First-principles data

| Compound | Symmetry | System | Method | Remark | Result | measured |
|---|---|---|---|---|---|---|
| LuGa₃O₆ | Cm | - | MACE-MPA-0 (machine-learned potential) | - | mean atomic volume 12.5 A^3/atom | - |
| CdI2-type hafnium diselenide | - | - | PBE+D3(BJ) | - | mass density 7.692 g/cc; mean nearest-neighbor separation 2.666 Å; unit-cell edge length a 3.713 Å; lattice constant c 6.083 Å; ⟨d_NN⟩ (Hf site, 6-fold coordination) 2.666 Å | density = 7.46 g/cm³, a = 3.748 Å (CdI2 type) |
| ordered SnS₀.₅Se₀.₇₅Te₀.₇₅ | P3m1 | - | vdW-DF-cx | doubtful: it relaxed to a cell whose proportions differ from the given one's by over 8% | N(E) within ~0.4 eV of E_F 0.381 states/eV per atom | - |
| ordered InSb₀.₇₅P₀.₂₅ | P4̄3m | - | r²SCAN | - | mean atomic volume 32.6 A^3/atom | - |
| Si5C7 | Cm | +0.5% biaxial strain in the (010) plane | PBEsol | - | mean atomic volume 10.5 A^3/atom | - |
| clinopyroxene magnesium metagermanate | C2/c | uniaxially strained by +3.6% along [001], zero transverse strain | r²SCAN | - | electron effective mass m* 0.37 m_e | - |
| PbFeO2 | P4/mmm | - | PBEsol | - | min. optical phonon freq. at Γ (imag. as negative) -262.8 cm^-1 | - |
| AlInGa₄P₄As₂ | Cm | +1% isotropic strain within the (100) plane | PBE+D4 | - | computed direct band gap 1.056 eV | - |